Simulation summary

r2SCAN+D4 predicts that MgCd3O4 (Cmmm) (P2/m order) has an E − E(Cmmm ordering) of 0.000 meV atom⁻¹.

HSE12s predicts that Al2 Hf1 Ti2 Zn2 (Cm) (Cm-ordered, unlike-pair fraction 50%) (remark: doubtful: it includes the strain energy of another functional's geometry) has an E − E(Cmmm ordering) of -2.093 meV atom⁻¹.

DFT (PBEsol) gives Ba1 Ca3 S4 (Cmmm) (P-1 ordering) an E − E(Cmmm ordering) of 0.001 meV atom⁻¹.

hybrid DFT (HSE06) predicts that Co6 Fe1 Mn1 (Pmmm) (remark: doubtful: it includes the strain energy of another functional's geometry) has an E − E(Cmmm ordering) of -10.34 meV atom⁻¹.

PET-MAD-S 1.6 (machine-learned potential) gives Al1 O4 W1 (Immm) an E − E(Cmmm ordering) of 100.9 meV atom⁻¹.

hybrid DFT (HSE06) predicts that Mn1 O8 Sn2 Ta1 (Cmm2) (remark: doubtful: it includes the strain energy of another functional's geometry) has an E − E(Cmmm ordering) of 8.025 meV atom⁻¹.

GFN1-xTB (tight binding) gives Pb4SSeTe2 (Imma) (Imma order with 46% unlike pairs) an E − E(Cmmm ordering) of -99.69 meV atom⁻¹.

DFT (r2SCAN) gives Bi2 O8 Ta1 Y1 (Immm) (remark: doubtful: the cells may differ in a second way, such as a distortion that only some of them made, so their differences needn't come from the stated change) an E − E(Cmmm ordering) of -8.710 meV atom⁻¹.

SevenNet-0 (machine-learned potential) predicts that Bi3 Sc4 Se1 (Cmmm) (Immm-ordered, unlike-pair fraction 42%) has an E − E(Cmmm ordering) of 0.000 meV atom⁻¹.

PET-MAD-S 1.6 (machine-learned potential) predicts that Cs1 F4 Rb1 (P4/mmm) has an E − E(Cmmm ordering) of 1.200 meV atom⁻¹.

DFT (r2SCAN) predicts that Ga2SbAs (Pmn21) (remark: doubtful: a label or description may not fit the structure that was computed) has an E − E(Cmmm ordering) of 18.75 meV atom⁻¹.

r2SCAN+D3(BJ) gives Ga1 O4 Ta1 (P-421m) (remark: doubtful: it includes the strain energy of another functional's geometry) an E − E(Cmmm ordering) of 2.063 meV atom⁻¹.

MS-B86bl predicts that Sc4 Se1 Te3 (Fm-3m) (remark: doubtful: it includes the strain energy of another functional's geometry) has an E − E(Cmmm ordering) of 44.54 meV atom⁻¹.

DFT (r2SCAN) predicts that O4 Pt1 Zn2 (Imma) (Imma-ordered, unlike-pair fraction 46%) has an E − E(Cmmm ordering) of 206.7 meV atom⁻¹.

DFT (r2SCAN) predicts that Se8 Ti1 Zr3 (Immm) has an E − E(Cmmm ordering) of 1.063 meV atom⁻¹.

SOGGA gives Ta3Nb3W4Mo4 (Amm2) (Amm2 order with 67% unlike pairs) (remark: doubtful: it includes the strain energy of another functional's geometry) an E − E(Cmmm ordering) of 0.483 meV atom⁻¹.